PBEsol+DMFT run on hexagonal Al2FeSi (P6_3/mmc, hexagonal) finished: maximum PM-phase persistent d-shell moment = 0.097 μB, largest instantaneous d-shell magnetic moment = 1.599 μB, quasiparticle mass enhancement factor m*/mb = 1.155
PBEsol+U run on rutile tin(IV) oxide (P4_2/mnm, tetragonal) finished: theoretical bandgap = 0.92 eV [expt.: band gap = 3.7 eV (rutile, 0 K)]
PET-MAD-S 1.6 (machine-learned potential) run on cubic tungsten(IV) oxide (Fm-3m, cubic), +0.5% biaxial strain in the (001) plane (remark: without LO-TO splitting) finished: highest Γ-point phonon frequency = 527 cm-1
PBEsol run on rhombohedral Cu2Ge2STe3 (R3m, rhombohedral) finished: ΔEf = -0.04 eV per atom